ordered W₀.₅Mo₀.₅Se₁.₅Te₀.₅ (Pmn2₁)
functional: PBE+D3(BJ)
lattice constant a: 3.332 Å
lattice constant b: 5.767 Å
lattice constant c: 13.07 Å
density: 8.518 g/cm³
mean distance to the nearest neighbour: 2.563 Å
mean spacing of the layers: 6.537 Å